Calculations on CuS2O7 in P-1 (at 9 GPa) with r2SCAN meta-GGA (remark: doubtful) yield a computed band gap of 0.9 eV.
Calculations on Bi4 Pb4 Se5 Te5 in Pm, no. 6 with GFN1-xTB (tight binding) (remark: without LO-TO splitting) yield a highest zone-center phonon frequency of 202 cm⁻¹.
Calculations on Al8 Ir1 Ni2 Pt1 Rh4 in Imm2, no. 44 (-4.5% uniaxial strain along [001]) with BEEF-vdW yield a density of states within about 0.4 eV of the Fermi level of 0.370 states/eV per atom.
With r2SCAN meta-GGA, we obtain for S3 Se2 Zn5 in R3m, no. 160 (-1.5% uniaxial strain along [0001]) a mean electron effective mass of 0.17 electron masses.
With r2SCAN meta-GGA, we obtain for Bi4 P1 Sc5 in Immm, no. 71 a volume of 25 Å³ per atom.
With DFT (PBEsol), we obtain for Cd1 N1 Rh1 Sr2 in P4/mmm, no. 123 (remark: without LO-TO splitting) a highest zone-center phonon frequency of 730 cm⁻¹.
Calculations on S4 Se4 Sn3 W1 in Pm, no. 6 with SCAN+rVV10 yield a density of states within about 0.4 eV of the Fermi level of 0.202 states/eV per atom.
With PBEsol+DMFT, we obtain for Mn1 Rb1 S2 in I-4m2, no. 119 (remark: not the ground state) a largest lasting moment of a d shell in the paramagnet of 3.508 μB and a largest instantaneous moment of a d shell of 3.731 μB.
With r2SCAN+SOC, we obtain for CrPtGa in P3m1 a computed band gap of 0.0 eV.
With r2SCAN meta-GGA, we obtain for Cu3 Ga2 Pt2 in R3m, no. 160 (+3% uniaxial strain along [0001]) a density of states within about 0.2 eV of the Fermi level of 0.387 states/eV per atom, an energy relative to the unstrained cell of 7.334 meV/atom and a uniaxial stress, positive in tension of 5.545 GPa.
With vdW-DF2, we obtain for Al1 Fe4 Hf3 in R-3m, no. 166 a density of states within about 0.2 eV of the Fermi level of 0.823 states/eV per atom.
Calculations on Co4 Ni1 Pt2 Rh1 in P4/mmm, no. 123 with MACE-MPA-0 (machine-learned potential) yield a shear modulus (Hill average) of 111.2 GPa, a Young's modulus (Hill average) of 285.7 GPa, an elastic constant C11 of 321.9 GPa, an elastic constant C12 of 170.9 GPa, an elastic constant C13 of 167.7 GPa and an elastic constant C33 of 331.5 GPa.